Calculated properties

Ru_i^{0} in Sn4AgRu in Fmmm (24-atom simulation cell, with respect to the elemental phases) was studied in DFT-r2SCAN, where its defect formation enthalpy ΔHf equals 0.5 eV.